* bare amorphous InGaZnO4, surface Zn atom (bonded to 3 O, and to Cl of the adsorbate; 1.7 Å below the adsorbate-free surface's top heavy atom) beside intact adsorbed HfCl4, coverage 0.86 per nm²: r²SCAN on r²SCAN+rVV10 geometries (remark: one small patch, and a learned potential made the glass) Bader charge of Zn (ground state) 1.25 e, Bader charge of Zn (with the core hole, counting its charge) 1.83 e